First-principles data

monoclinic HfO2, barium-on-hafnium substitution next to a fluorine-on-oxygen substitution, 3-fold Hf-coordinated O site, mean distance 2.08 Å, total magnetic moment 1 μB for q = -2 and 0 μB for q = -3 by DD-r2SCAN (remark: it has rearranged away from the named sites; one charge is never the lowest (negative U)) => mass-weighted displacement ΔQ between charge states -2 and -3 2.39 amu^½ Å, maximum ionic displacement between the -2 and -3 charge states 0.12 Å
diamond (C), sodium at a substitutional site, spin state with total moment 0 μB for defect charge +1 and 1 μB for defect charge 0, metastable form of the defect at charge 0 by DD-r2SCAN (remark: the spin is unsure; may be a broken-symmetry spin state) => mass-weighted displacement ΔQ between charge states +1 and 0 1.53 amu^½ Å, maximum ionic displacement between the +1 and 0 charge states 0.27 Å
ZrHfO4 [#7], oxygen–zirconium divacancy, O site, 1 Hf + 2 Zr neighbours at a mean 2.11 Å, net moment 0 μB at charge 0 and 1 μB at charge -1 by HISS (remark: one charge is never the lowest (negative U)) => mass-weighted displacement ΔQ between charge states 0 and -1 4.01 amu^½ Å, maximum ionic displacement between the 0 and -1 charge states 0.61 Å
diamond-cubic Ge [Fd-3m], Bi on Ge's site next to C on Ge's site, net spin 0 μB at charge +1 and 1 μB at charge 0 by HSE06 => mass-weighted displacement ΔQ between charge states +1 and 0 3.07 amu^½ Å, maximum ionic displacement between the +1 and 0 charge states 0.30 Å
α-Al2O3 [R-3c], Cl on O's site, net spin 1 μB at charge 0 and 0 μB at charge -1 by HISS (remark: one charge is never the lowest (negative U)) => mass-weighted displacement ΔQ between charge states 0 and -1 2.13 amu^½ Å, maximum ionic displacement between the 0 and -1 charge states 0.24 Å
wurtzite AlN [P63mc], Ca on Al's site next to a vacancy of N, net spin 1 μB at charge -1 and 0 μB at charge -2 by r2SCAN => mass-weighted displacement ΔQ between charge states -1 and -2 1.32 amu^½ Å, maximum ionic displacement between the -1 and -2 charge states 0.11 Å
tetragonal TiSrO3, silver-on-titanium substitution, overall spin moment 0 μB when the defect charge is +1, 1 μB when it is 0 by HISS (remark: the same atoms are lower as another defect; one charge is never the lowest (negative U); depends on the cell's size; may include a distortion of the host itself) => mass-weighted displacement ΔQ between charge states +1 and 0 2.02 amu^½ Å, maximum ionic displacement between the +1 and 0 charge states 0.16 Å
α-quartz SiO2 [P3221], C on Si's site next to interstitial F, net spin 1 μB at charge -2 and 0 μB at charge -3 by DD-r2SCAN (remark: it has rearranged away from the named sites; the pair isn't bound at some charges; an unsure charge correction) => mass-weighted displacement ΔQ between charge states -2 and -3 15.37 amu^½ Å, maximum ionic displacement between the -2 and -3 charge states 1.72 Å
zinc-blende ZnSe [F-43m], Sn on Zn's site, net spin 0 μB at charge +2 and 1 μB at charge +1 by DD-r2SCAN => mass-weighted displacement ΔQ between charge states +2 and +1 3.08 amu^½ Å, maximum ionic displacement between the +2 and +1 charge states 0.14 Å
alpha-GaN, lithium-on-gallium substitution next to a scandium-on-gallium substitution, overall spin moment 3 μB when the defect charge is +1, 2 μB when it is 0 by HSE06 (remark: the same atoms are lower as another defect; the spin is unsure) => mass-weighted displacement ΔQ between charge states +1 and 0 1.81 amu^½ Å, maximum ionic displacement between the +1 and 0 charge states 0.16 Å
beta-Si3N4 [#176], interstitial hydrogen atom next to an interstitial hydrogen atom, spin state with total moment 1 μB for defect charge -1 and 0 μB for defect charge -2, metastable form of the defect at charge -2 by r2SCAN (remark: one charge is never the lowest (negative U); the pair isn't bound at some charges) => mass-weighted displacement ΔQ between charge states -1 and -2 2.60 amu^½ Å, maximum ionic displacement between the -1 and -2 charge states 0.27 Å
beta-Ga2O3 [C2/m], N on O's site next to interstitial H, on the O site with 3 Ga neighbours at a mean 1.87 Å, net spin 1 μB at charge +1 and 0 μB at charge 0, in a metastable form at charge 0 by DD-r2SCAN (remark: one charge is never the lowest (negative U)) => mass-weighted displacement ΔQ between charge states +1 and 0 2.01 amu^½ Å, maximum ionic displacement between the +1 and 0 charge states 0.18 Å
As vacancy near the Al2O3/In-terminated InAs(001) interface, distance into InAs from interface 1 of 2.0 Å, interface 1 being the upper (001) face of InAs with cation termination, against Al2O3, neighbours 4 In by HSE06 (remark: one site in one model; one charge is only metastable; includes a wider rearrangement of the stack; the defect moves or rebonds away from this site; not converged with the cell's size; this method missed its lab check; includes rebonding) => mass-weighted displacement ΔQ between charge states -1 and -3 38.8 amu^½ Å
bixbyite In2O3, rhenium-on-indium substitution, on In bonded to 6 O at 2.18 Å on average, magnetization 2 μB per cell at charge +2 and 3 μB per cell at charge +1, not the lowest-energy form at charge +2 by HISS => mass-weighted displacement ΔQ between charge states +2 and +1 1.74 amu^½ Å, maximum ionic displacement between the +2 and +1 charge states 0.13 Å
zinc-blende GaP, vanadium-on-gallium substitution, overall spin moment 2 μB when the defect charge is 0, 3 μB when it is -1 by HISS => mass-weighted displacement ΔQ between charge states 0 and -1 1.88 amu^½ Å, maximum ionic displacement between the 0 and -1 charge states 0.18 Å
hexagonal La2O3 [#164], nitrogen-on-oxygen substitution, spin state with total moment 0 μB for defect charge +7 and 1 μB for defect charge +6, metastable form of the defect at charge +6 by HISS (remark: it has rearranged away from the named sites; one charge is never the lowest (negative U); an unsure charge correction) => mass-weighted displacement ΔQ between charge states +7 and +6 5.95 amu^½ Å, maximum ionic displacement between the +7 and +6 charge states 0.30 Å